First-principles data

rev-vdW-DF2 gives SiI2 adsorbate on RuSi(110) in the CsCl structure, terminated by both Ru and Si, carrying 14.4 preadsorbed F per nm² (cell cross-section 0.97 nm^2) (remark: the surface itself rearranges; the layer rearranges into a lower form than its reference; an adsorbed state may be short-lived; the layer has a lower arrangement that the search missed; the search may have missed a lower arrangement of the layer; may include a further rebuilding of the surface; the layer is metastable) a smallest bond length between I of the adsorbate and Ru of the surface of 2.77 Å, a smallest bond length between Si of the adsorbate and Ru of the surface of 2.38 Å, a shortest Si-Si bond length at the adsorbate/surface interface of 2.63 Å and a r_max(I–Si), adsorbate-internal bonds of 2.63 Å.